Crystal  System  Theory  Remark  Result
amorphous SiO2 film surface with an areal OH density of 4.1/nm²  reaction O-H* + MoO2Cl2 → O-MoO2Cl* + HCl at a full inhibitor layer of 2,2,6,6-tetramethyl-3,5-heptanedione (enol) (bound by Hthd + OH* → C11H19O2* + H2O; 1.4 per nm²), less one molecule per cell,, surface cell area 1.45 nm², p = 10 Pa  transition-state theory on optB88-vdW//r2SCAN+rVV10  not checked against measurements; one patch of a glass that a learned potential made; the slab has a lower form; with estimated vibrations  activation energy of the reaction from the adsorbed state, from the local Arrhenius slope at 400 °C 0.57 eV; log10 of the rate constant from the adsorbed state in s⁻¹ at 400 °C 8.9; log10 of the backward rate constant (s⁻¹) at 400 °C 9.5; Arrhenius desorption energy E_des of the gaseous product, T = 400 °C 0.48 eV; log10 k in s⁻¹ for the product desorption step at 400 °C 12.0; lg of the reactive collision probability at the surface at 400 °C -1.7
InGaZnO4 with an amorphous structure  O atom (bonded to 1 In, 1 Ga and 2 Zn; 3.38 Å from the defect) at an O vacancy holding one H (charge -1; as H on metal; the missing O was bonded to 1 In, 1 Ga and 1 Zn; nearest metals In at 1.9 Å, Ga at 2.1 Å, Zn at 2.1 Å, Ga at 2.8 Å and Ga at 3.2 Å)  LAK on r2SCAN geometries  such values missed their lab check; a learned potential made the glass; it may ionize in a larger cell; metals trap two of the electrons, and in HSE06 such forms are almost never as stable as charge +1  C_Q (e²qQ/h) of ¹⁷O -2.13 MHz
free-standing HfO2 slab (parent phase: polar orthorhombic Pca21, orientation: (011), cation layers: 8)  polar c axis, 2 O replaced with F (2 F per O) on each face of a 37 Å² surface cell  r2SCAN+rVV10  not checked against measurements  avg. bond length (cation layer no. 7 from the +P surface) 2.113 angstrom; avg. bond length (cation layer no. 8 from the +P surface) 2.046 angstrom
reaction RuO(cymene)* → Ru(cymene)* + O* on Ru(0001)  cymene: p-cymene  RPBE//rev-vdW-DF2  -  Ea from the adsorbed reactant 0.14 eV